compound, symmetry, functional, remark, result, observed
Bi2SCl, R-3m, r2SCAN+rVV10, -, ΔE_f -0.6 eV/atom, -
KCuH2, C2/c, DFT (r2SCAN), -, density ρ 2.75 g cm⁻³; decomposition energy (negative if stable) -31 meV per atom; E_coh 2.55 eV/atom, -
CaSbO2I, I4mm, DFT (r2SCAN), -, ΔE_f -2.0 eV/atom, -
Na2TeO4, P2/c, DFT (r2SCAN), without LO-TO splitting, highest optical phonon frequency at Γ 754 cm^-1, -
RuAsP, Pmn21, vdW-DF3-opt2, -, calculated E_gap 0.4 eV, "RuAsP (phase not stated): optical gap 0.8 eV (298 K, approximate, sintered powder, diffuse reflectance)"
Sm2VO4(PO4), C2/m, DFT (r2SCAN), -, density ρ 5.29 g cm⁻³; decomposition energy (negative if stable) 6 meV per atom, -
pyrochlore Y2Pt2O7, -, DFT (r2SCAN), -, density ρ 8.55 g cm⁻³; decomposition energy (negative if stable) -120 meV per atom; E_coh 5.84 eV/atom, -
LiCaYN2, P3m1, GW (G0W0@r2SCAN), -, calculated E_gap 3.8 eV, -